First-principles data

body-centered cubic Mo(110) on γ-Sr₂GeSe₄(100) was studied in r2SCAN+rVV10, where its shortest nearest-neighbor distance across the interface equals 2.48 Å and its interface dipole barrier equals 1.72 eV.
Within r2SCAN+rVV10, R-3m Bi(01-12) on Cmc21 Ag2GeS3(110) is found to have a shortest nearest-neighbor distance across the interface of 2.82 Å and an interface dipole barrier of -1.29 eV.
hexagonal CaAgAs(101̄0) on SiO₂(100) (P4₃2₁2) was studied in r2SCAN+rVV10, where its shortest nearest-neighbor distance across the interface equals 2.16 Å.
P42/mnm IrO2(110) on P4/nmm LaOF(001) was studied in r2SCAN+rVV10, where its shortest nearest-neighbor distance across the interface equals 2.02 Å and its interface dipole barrier equals 0.54 eV.
Within r2SCAN+rVV10, face-centered cubic Au(100) on tetragonal CaHI(001) is found to have a shortest nearest-neighbor distance across the interface of 3.10 Å and an interface dipole barrier of 0.89 eV.
Within r2SCAN+rVV10, orthorhombic Mo₂C(101) on hexagonal YSF(0001) is found to have a shortest nearest-neighbor distance across the interface of 2.04 Å and an interface dipole barrier of -0.60 eV.
Within r2SCAN+rVV10, B2 SmRh(110) on monoclinic GaTe(201̄) is found to have a shortest nearest-neighbor distance across the interface of 2.59 Å and an interface dipole barrier of -0.91 eV.
Within r2SCAN+rVV10, orthorhombic NiSi(111) on hexagonal MoTe₂(0001) is found to have a shortest nearest-neighbor distance across the interface of 2.40 Å and an interface dipole barrier of 0.23 eV.